[MACE-MPA-0 (machine-learned potential)] Ca2LaYGa4Si2Ge2 [C2/m, No. 12]: shear modulus (Hill average) = 39.42 GPa, Young's modulus (Hill average) = 96.60 GPa, highest zone-centre vibration of the computed cell = 313.8 cm⁻¹, energy of mixing from Ca2LaYGa4Si4 and Ca2LaYGa4Ge4 in the C2/m structure = -1.605 meV/atom, Poisson's ratio (Hill average) = 0.225, longitudinal speed of sound in a polycrystal = 4.771 km/s
[SevenNet-l3i5 (machine-learned potential)] CdGa4O7 [C2/c]: shear modulus (Hill average) = 35.99 GPa, Young's modulus (Hill average) = 97.23 GPa, Poisson's ratio (Hill average) = 0.351
[MACE-MPA-0 (machine-learned potential)] Hf3Pt2NiAl3 [P-62m, No. 189]: shear modulus (Hill average) = 55.50 GPa, Young's modulus (Hill average) = 149.5 GPa, elastic constant C11 = 234.4 GPa, elastic constant C12 = 109.0 GPa, elastic constant C13 = 150.8 GPa, elastic constant C33 = 179.4 GPa
[PBEsol] Al2NP [R3m, No. 160]: shear modulus (Hill average) = 53.48 GPa, Young's modulus (Hill average) = 138.7 GPa, elastic constant C11 = 181.4 GPa, elastic constant C12 = 66.23 GPa, elastic constant C13 = 68.76 GPa, elastic constant C33 = 270.4 GPa
[MACE-MPA-0 (machine-learned potential)] ordered In0.5Al0.5P0.25Sb0.75 [Cmm2, No. 35]: shear modulus (Hill average) = 22.85 GPa, Young's modulus (Hill average) = 59.71 GPa, highest zone-centre vibration of the computed cell = 351.1 cm⁻¹, Poisson's ratio (Hill average) = 0.307, Vickers hardness (empirical estimate) = 3.450 GPa, longitudinal speed of sound in a polycrystal = 4.180 km/s
[SevenNet-0 (machine-learned potential)] Ca3ScCu3Au [I4/mmm, No. 139]: shear modulus (Hill average) = 19.48 GPa, Young's modulus (Hill average) = 51.99 GPa, highest zone-centre vibration of the computed cell = 197.2 cm⁻¹, energy of mixing from Ca3ScAu4 and Ca3ScCu4 in the P4/mmm structure = 10.67 meV/atom, Poisson's ratio (Hill average) = 0.335, longitudinal speed of sound in a polycrystal = 3.829 km/s
[PET-OMat-S (machine-learned potential)] AuCu4 [I4/mmm, No. 139]: shear modulus (Hill average) = 28.67 GPa, Young's modulus (Hill average) = 80.50 GPa, elastic constant C11 = 174.2 GPa, elastic constant C12 = 116.5 GPa, elastic constant C13 = 137.2 GPa, elastic constant C33 = 138.5 GPa
[PET-OMAD-S (machine-learned potential)] Ba6Se3S2 [C2, No. 5]: shear modulus (Hill average) = 20.65 GPa, Young's modulus (Hill average) = 52.21 GPa, highest zone-centre vibration of the computed cell = 187.1 cm⁻¹, energy of mixing from Ba6S5 and Ba6Se5 in the C2/m structure = 3.913 meV/atom, Poisson's ratio (Hill average) = 0.264, longitudinal speed of sound in a polycrystal = 3.723 km/s
[MACE-MPA-0 (machine-learned potential)] NbRu3Co2Al4 [P4mm, No. 99]: shear modulus (Hill average) = 98.92 GPa, Young's modulus (Hill average) = 252.5 GPa, elastic constant C11 = 309.4 GPa, elastic constant C12 = 119.6 GPa, elastic constant C13 = 134.0 GPa, elastic constant C33 = 301.1 GPa
[r2SCAN] WMn2Ga [P4/mmm, No. 123] (remark: doubtful): shear modulus (Hill average) = 63.61 GPa, Young's modulus (Hill average) = 165.3 GPa, elastic constant C11 = 181.6 GPa, elastic constant C12 = 135.2 GPa, elastic constant C13 = 100.0 GPa, elastic constant C33 = 204.2 GPa
[PBEsol] ordered Rb2S0.5Se0.5 [P4/mmm, No. 123]: shear modulus (Hill average) = 7.50 GPa, Young's modulus (Hill average) = 19.53 GPa, elastic constant C11 = 25.98 GPa, elastic constant C12 = 12.97 GPa, elastic constant C13 = 10.25 GPa
[SevenNet-0 (machine-learned potential)] Ir6Zn3Al2Ga [Cmmm]: shear modulus (Hill average) = 35.19 GPa, Young's modulus (Hill average) = 100.5 GPa, highest zone-centre vibration of the computed cell = 314.5 cm⁻¹, energy of mixing from Ir2ZnAl and Ir2ZnGa in the P4/mmm structure = 3.322 meV/atom, Poisson's ratio (Hill average) = 0.428, longitudinal speed of sound in a polycrystal = 4.408 km/s